DFT results

With r2SCAN ΔSCF on r2SCAN+rVV10 geometries, we obtain for a C atom (in a molecule with no bond to the surface; bonded to 3 H and C) of intact adsorbed Si(nPr)(OMe)3 on a-SiO2 (4.1 OH/nm²) (θ = 0.69 nm⁻²) (remark: its lab check passed, but had no case like this; one small patch, and a learned potential made the glass; the surface is metastable, as it has a lower form) a core-level C 1s binding energy (from the vacuum level of the adsorbate-free surface, calibrated to one measured line) of 289.46 eV.
With PBEsol ΔSCF on r2SCAN+rVV10 geometries, we obtain for a C atom (in C2H6Ga; bonded to 3 H and Ga; one of 2 alike) of the adsorbed product of the step GaMe3 → GaMe2* + Me* on adsorbate-free Ru (0001) facet (θ = 0.99 nm⁻²) (remark: its lab check passed, but had no case like this; the product may have lower forms) a core-level C 1s binding energy (from the Fermi level, calibrated to one measured line) of 283.11 eV.